Calculated properties

Within DFT-PBEsol, a 5-atom Mn cluster on bare β-Si3N4(0001) (lowest form found, unreacted with the surface) (remark: the same calculation in r2SCAN+rVV10 missed its lab check; the surface is metastable, as it has a lower form) is found to have a binding energy per atom against isolated adatoms (positive if bound) of -0.54 eV, a binding energy per atom against free atoms (positive if bound) of 4.24 eV and an energy to split into adsorbed clusters of 3 and 2 atoms of -0.64 eV. Within r²SCAN+rVV10, a cluster of 6 Pd atoms on adsorbate-free Si(100) in the p(2×2) buckled-dimer reconstruction (lowest form found, unreacted with the surface) (remark: this method missed its lab check; an atom lies within the surface; includes the cost of raising sunken adatoms to the surface; the intact adatom is only metastable; a larger cell may hold a lower, longer shape; rests on an intact structure that is metastable against reacting with the surface; the flat form isn't level) is found to have a binding energy per atom against isolated adatoms (positive if bound) of 0.20 eV and an energy to detach one atom as an isolated adatom of 0.21 eV. a 4-atom cluster of rhodium on an α-cristobalite SiO2(101) slab terminated with 4.9 single silanols nm⁻² (lowest form found, unreacted with the surface) was studied in r²SCAN+rVV10 (remark: this method missed its lab check; may include a change of the surface itself; the intact adatom is only metastable; rests on an intact structure that is metastable against reacting with the surface), where its binding energy per atom against isolated adatoms (positive if bound) equals 1.52 eV and its energy to detach one atom as an isolated adatom equals 2.44 eV.